| Crystal | Symmetry | System | Method | Remark | E_form (EF at midgap) [eV] |
|---|---|---|---|---|---|
| LiMg4Os2H13 | P6_3/mmc, #194 | Dy-on-Li substitution, in equilibrium with the competing phases the host would decompose into | r2SCAN with HSE06 band edges | further charges may be stable | -0.50 |